V_O + 2 H near the a-HfO2/a-SiO2 interface, within non-crystalline SiO2, 1.5 Å from interface no. 1 by TASK (remark: one site in one model; includes a wider rearrangement of the stack; the same calculation in HSE06 missed its lab check) → (+2/0) charge transition level above the a-HfO2 VBM 2.71 eV
Mo vacancy near the amorphous HfO2/monolayer MoS2 interface, 3.0 Å into monolayer MoS2 from interface 1, site bonded to 6 S by HSE06+D3(BJ) (remark: one site in one model; includes a wider rearrangement of the stack; the carrier is trapped on other atoms nearby; not converged with the cell's size; this method missed its lab check) → (0/-2) charge transition level above the a-HfO2 VBM 2.35 eV, (0/-2) charge transition level below the CBM of amorphous HfO2 3.20 eV
V_O + 2 H near the a-HfO2/a-Al2O3 interface, within non-crystalline Al2O3, 0.1 Å from interface no. 1 by HISS (remark: one site in one model; the passivant doesn't stay bonded at the defect; the defect moves or rebonds away from this site; a nearby site is lower; a lower state of another sort isn't counted; its depth differs with its charge; the same calculation in HSE06 missed its lab check) → (+4/+2) charge transition level above the a-HfO2 VBM 3.89 eV